{"formula": "TbIrPb", "sg": "P6̄2m", "xc": "r2SCAN", "remark": "with spin-orbit coupling", "energy relative to competing phases [meV/atom]": 41}
{"formula": "Zr4Cu3", "sg": "I4/mmm", "xc": "r2SCAN", "energy relative to competing phases [meV/atom]": 37, "atomisation energy per atom [eV per atom]": 5.02, "density of states at the Fermi level [per eV per atom]": 0.67}
{"formula": "YW₁₅Ru₄₈", "sg": "Fmm2", "xc": "r2SCAN", "remark": "with spin-orbit coupling", "energy relative to competing phases [meV/atom]": 36}
{"formula": "Ir₄Zn₃Si", "sg": "Im3̄m", "xc": "r2SCAN", "remark": "with spin-orbit coupling", "energy relative to competing phases [meV/atom]": 42}